Simulation summary

SiMe2(NMe2)2 adsorbed on hydroxylated monoclinic HfO2(-111), with 2.3 terminal OH and 2.3 bridging OH per nm², not dissociated, surface concentration 0.76E14 cm-2
functional: r2SCAN+rVV10
deformation energy of the surface: 0.33 eV
deformation energy of the adsorbate: 0.52 eV
interaction energy of the deformed adsorbate and surface: -2.25 eV
nonlocal dispersion term of the adsorption energy: -0.73 eV

aqueous cleavage of the Si-Si bond of SiH2-SiH2 in the ring SiH2(SiH2)3 (a cluster model of amorphous silicon) by HF, microsolvated by 3 extra waters, 1 mol/L etchant, associative route
functional: ωB97M-V/C-PCM//B3LYP-D4
remark: this method missed its lab check
Gibbs energy of the reactant complex relative to the separated reactants (25 °C): 31.5 kJ/mol
Gibbs energy of the first transition state relative to the separated reactants (Si-F forms and 2 H transfers, 25 °C): 86.5 kJ/mol
Gibbs energy of the first intermediate relative to the separated reactants (adduct, 25 °C): 84.3 kJ/mol
Gibbs energy of the second transition state relative to the separated reactants (Si-Si breaks, 25 °C): 86.5 kJ/mol
Gibbs energy of the second intermediate relative to the separated reactants (with the bond broken and a new group on the center, 25 °C): 68.7 kJ/mol
Gibbs energy of the third transition state relative to the separated reactants (2 H transfers, 25 °C): 73.1 kJ/mol

C diffusion into the Si-terminated PtSi(011) surface, axes b < a < c, 1.3 C atoms/nm², from its most stable site on the surface to that up to 2.37 Å deep
functional: RPBE on rescaled rev-vdW-DF2 geometries
remark: not checked against measurements; the saddle leads to a state with a displaced host atom
overall barrier (without zero-point energy): 1.29 eV

gas-phase abstraction from TaF$_5$ by SiCl$_3$ to form TaF$_4$ and SiCl$_3$F
functional: PBE0-D3(BJ)//ωB97X-D3(BJ)
remark: the same calculation in ωB97M-V missed its lab check on activation energies; a lower saddle may exist; strong spin-orbit coupling is left out
activation enthalpy at 298 K (from separated reactants, doublet path): 11.2 kJ/mol

m-phase HfO$_2$ (space group P21/c) with 12.5% Si on the cation sublattice in a clustered, adjacent-site configuration, fully relaxed Hf$_{28}$Si$_4$O$_{64}$ supercell
functional: DFT (PBEsol)
remark: not checked against measurements; the monoclinic phase is strongly distorted
shortest edge of the pseudocubic cell: 5.019 Å
middle edge of the pseudocubic cell: 5.056 Å
longest edge of the pseudocubic cell: 5.319 Å

cluster of 3 W atoms on adsorbate-free tetragonal W$_2$N(001) isostructural with β-Mo$_2$N, best structure from the search, no reaction with the substrate
functional: DFT (PBEsol)
remark: the same calculation in r2SCAN+rVV10 missed its lab check; rests on an intact structure that is metastable against reacting with the surface; the surface is metastable, as it has a lower form
binding energy per atom against isolated adatoms (positive if bound): 0.64 eV
energy to detach one atom as an isolated adatom: 1.41 eV
energy per atom relative to the bulk metal: 1.84 eV
binding energy per atom against free atoms (positive if bound): 7.30 eV

Co(0001) with Cu in a quarter of its top layer
functional: r2SCAN+rVV10
remark: the added element's arrangement is assumed
work function: 4.99 eV

diamond cubic Si (Fd-3m), Zn on Si's site next to interstitial Cu, charge 0, spin 1/2, about Cs symmetry
functional: r2SCAN on HSE06 geometries
net spin on all the Cu atoms: 0.06 electrons
net spin on all the Si atoms: 0.86 electrons
net spin on all the Zn atoms: 0.08 electrons

the gas-phase insertion MoO2F2 + SiCl2 → MoO2(SiCl2F)F
functional: collision theory for hard spheres 5 Å across
remark: not checked against measurements; no saddle was found, and the real rate may be far lower; may be far slower at low pressure
log10 of an upper bound on the rate constant in cm³ molecule⁻¹ s⁻¹ (100 °C, high-pressure limit): -9.6
log10 of an upper bound on the rate constant in cm³ molecule⁻¹ s⁻¹ (200 °C, high-pressure limit): -9.5
log10 of an upper bound on the rate constant in cm³ molecule⁻¹ s⁻¹ (300 °C, high-pressure limit): -9.5
log10 of an upper bound on the rate constant in cm³ molecule⁻¹ s⁻¹ (400 °C, high-pressure limit): -9.4

α-cristobalite SiO2(101) with 4.9 single silanols per nm², etch step (*O)Si(OH)3 + H3PO4(g) → *OH + Si(OH)3(OPO(OH)2)(g) (H3PO4 breaking the last Si-O back bond; once the site has reacted with 2 H2O), 1.63 nm² cell
functional: HSE06-D3(BJ)//r2SCAN+rVV10
remark: r2SCAN+rVV10 missed its lab check on barriers
activation barrier (from the adsorbed state): 1.97 eV
transition-state energy (relative to the separated reactants): 0.59 eV

cubic GaAs (F-43m), APB on (110), laterally shifted from the ideal geometry, under 2% biaxial tension in the fault plane, 30 Å between periodic faults
functional: DFT (r2SCAN)
remark: not checked against measurements
theoretical band gap narrowing: 0.232 eV
valence band edge relative to the perfect crystal's: 0.230 eV
conduction band edge relative to the perfect crystal's: -0.002 eV

amorphous InGaZnO$_4$, O atom (neighbours Ga at 1.87 Å (which has 4 O), Ga at 1.92 Å (4 O), In at 2.11 Å (5 O); 2.56 Å from the defect) at an O vacancy (charge +2; the missing O was bonded to 2 In and 2 Ga; nearest metals Ga at 2.2 Å, In at 2.3 Å, Ga at 2.3 Å, In at 2.7 Å and Zn at 3.0 Å)
functional: r2SCAN ΔSCF
remark: not checked against measurements; a learned potential made the glass; includes a lasting rearrangement of the glass; without the cell's charged background, about 0.2 eV higher per unit of positive charge
core-level O 1s binding-energy shift (relative to its element's mean in the defect-free film): 0.72 eV

gaseous Nb(O)Me2, name: dimethyloxoniobium
functional: r2SCAN-D4//ωB97X-D3(BJ)
remark: not checked against measurements; a ground state's spin is unsure
adiabatic electron affinity: 0.90 eV
anion vertical detachment energy: 1.42 eV

cyclo[CH$_2$CH$_2$CH$_2$CH$_2$CH$_2$](ads) on CoSi(100), Co/Si-terminated
functional: rev-vdW-DF2
remark: this method missed its lab check on binding energies
harmonic free energy of adsorption at 10 Pa (200 °C): 0.53 eV
harmonic free energy of adsorption at 10 Pa (300 °C): 0.77 eV
harmonic free energy of adsorption at 10 Pa (400 °C): 1.01 eV

the reaction CH3C(O)CHCHCHCHCH* + O* → CH2C(O)CHCHCHCHCH* + OH* on Mo(110)
functional: RPBE//rev-vdW-DF2
remark: the barrier may be too low, as DFT didn't follow the whole path
activation barrier from the separately adsorbed reactants: 1.48 eV

aqueous cleavage of the Si-As bond of Si(OH)3-AsH2 (a cluster model of arsenic-doped silicon) by OH⁻, microsolvated by 3 extra waters, 1 mol/L etchant, associative route
functional: ωB97M-V/SMD//B3LYP-D4
remark: this method missed its lab check
electronic energy of the reactant complex relative to the separated reactants: -87.6 kJ/mol
electronic energy of the first transition state relative to the separated reactants (Si-O forms and H transfer): -38.1 kJ/mol
electronic energy of the first intermediate relative to the separated reactants (adduct): -80.1 kJ/mol
electronic energy of the second transition state relative to the separated reactants (Si-As breaks): -74.3 kJ/mol
electronic energy of the second intermediate relative to the separated reactants (with the bond broken and a new group on the center): -115.7 kJ/mol
electronic energy of the third transition state relative to the separated reactants (H transfer): -89.5 kJ/mol